r²SCAN gives CaMgPt2Sc in I-4m2 an average Bader volume per Ca atom of 14.8 Å3, an average Bader volume per Sc atom of 11.9 Å3, an average Bader volume per Mg atom of 6.4 Å3 and an average Bader volume per Pt atom of 36.9 Å3.
r2SCAN+rVV10 gives Cl6KPbRb2 in P21/c an average Bader volume per Rb atom of 28.9 Å3, an average Bader volume per K atom of 20.5 Å3, an average Bader volume per Pb atom of 19.9 Å3 and an average Bader volume per Cl atom of 36.6 Å3.
r²SCAN gives AgFe2Pd3 in P4/mmm an average Bader volume per Fe atom of 11.0 Å3, an average Bader volume per Pd atom of 16.4 Å3 and an average Bader volume per Ag atom of 15.8 Å3.
r²SCAN predicts that Ga3Mg2Zn in Cm has an average Bader volume per Mg atom of 7.1 Å3, an average Bader volume per Zn atom of 19.4 Å3 and an average Bader volume per Ga atom of 25.2 Å3.
r²SCAN predicts that TiPd14Sn in P4/mmm has an average Bader volume per Ti atom of 9.5 Å3, an average Bader volume per Pd atom of 15.6 Å3 and an average Bader volume per Sn atom of 14.6 Å3.
r²SCAN predicts that Ga4La2RhZn3 in P-4m2 has an average Bader volume per La atom of 22.6 Å3, an average Bader volume per Rh atom of 21.7 Å3, an average Bader volume per Zn atom of 17.2 Å3 and an average Bader volume per Ga atom of 18.7 Å3.
r²SCAN gives Ni12P7Ti2 in P-6 an average Bader volume per Ti atom of 10.1 Å3, an average Bader volume per Ni atom of 10.1 Å3 and an average Bader volume per P atom of 13.9 Å3.
r2SCAN+U predicts that Cr3MgO24S6 in P1 has an average Bader volume per Mg atom of 5.3 Å3, an average Bader volume per Cr atom of 7.5 Å3, an average Bader volume per S atom of 3.5 Å3 and an average Bader volume per O atom of 15.4 Å3.
r2SCAN+rVV10 gives C10H18O6 in P21/c an average Bader volume per C atom of 6.6 Å3, an average Bader volume per H atom of 4.5 Å3 and an average Bader volume per O atom of 15.1 Å3.
r²SCAN predicts that CuNbF6 in Fm-3m has an average Bader volume per Cu atom of 11.5 Å3, an average Bader volume per Nb atom of 8.8 Å3 and an average Bader volume per F atom of 16.0 Å3.
r²SCAN predicts that Co2Ge3Ho3 in Cmcm has an average Bader volume per Ho atom of 16.6 Å3, an average Bader volume per Co atom of 16.2 Å3 and an average Bader volume per Ge atom of 22.3 Å3.
r²SCAN predicts that MnPd6Au2 in P-1 has an average Bader volume per Mn atom of 10.9 Å3, an average Bader volume per Pd atom of 15.6 Å3 and an average Bader volume per Au atom of 17.5 Å3.